Calculated properties

Within r²SCAN, Ti₂NbZn (No. 225) is found to have a formation energy of -0.05 eV per atom.
Ba₂Ta₂O₇ (No. 63) was studied in HSE, where its theoretical band gap equals 4.50 eV.
ZnScGaO₄ (No. 160) was studied in a fit to the RPA's screening (on r2SCAN's bands), where its inverse range of the screening equals 1.45 Å⁻¹.
Within r²SCAN, the Ba₃PdAs₂(011̄5) surface (No. 166) is found to have a surface energy of 0.60 J/m².